DFT (LDA) gives ordered HfSi0.5Ge0.5 [P4/mmm, no. 123] a density of states N(E) averaged over approximately EF ± 0.4 eV of 0.274 states/eV per atom, an arithmetic mean of the Voigt and Reuss shear moduli of 50.86 GPa, a Young's modulus (Voigt–Reuss–Hill average) of 135.6 GPa, a νH of 0.334, an aggregate compressional wave velocity VP of 4.453 km/s and a polycrystalline shear wave velocity of 2.225 km/s.
BEEF-vdW predicts that Ge substituting for Sn in Rh2In2Sn [P4/mbm] (1 in 6) has a ΔE_sub of 0.26 eV.
hybrid DFT (HSE06) predicts that neutral B_i in Ag2AuIn2Pd2 [C2/m, no. 12] (supercell size: 28 atoms, reference: pure elements) (remark: doubtful: it includes the strain energy of another functional's geometry) has a defect formation enthalpy ΔHf of 1.54 eV.
BEEF-vdW gives Tl_Sn in CuScSe2SnTe [Cmcm, no. 63] (1 of 6 replaced) (remark: doubtful: it includes the strain energy of another functional's geometry) a ΔE_sub of -0.40 eV.